First-principles data

Calculations on tetragonal Cr1 Pd3 Ti4 (space group #123) with r²SCAN yield a reflectivity at 450 nm of 47 %, a reflectivity at 550 nm of 49 %, a reflectivity at 633 nm of 55 % and a reflectivity at 650 nm of 56 %.
With r²SCAN, we obtain for monoclinic Cu4 Er3 Sn4 (space group #12) a reflectivity at 450 nm of 51 %, a reflectivity at 550 nm of 49 %, a reflectivity at 633 nm of 48 % and a reflectivity at 650 nm of 49 %.
Calculations on Cu2Zn8Ga (space group C2/m) with r²SCAN yield a reflectivity at 450 nm of 80 %, a reflectivity at 550 nm of 79 %, a reflectivity at 633 nm of 75 % and a reflectivity at 650 nm of 74 %.
With r2SCAN+rVV10, we obtain for tetragonal Bi4 Sc5 Sn1 (space group #87) a reflectivity at 450 nm of 46 %, a reflectivity at 550 nm of 44 %, a reflectivity at 633 nm of 44 % and a reflectivity at 650 nm of 44 %.